Computed values

MACE-MPA-0 (machine-learned potential) run on Gd3HfO (P-4m2, #115) finished: Debye temperature ΘD from the average sound velocity = 244.4 K